crystal, functional, remark, ΔEv (barrier for holes) [eV]
4H-SiC/a-Hf0.8Si0.2O2 interface, r2SCAN with hybrid band edges, a learned potential made the glass, 2.206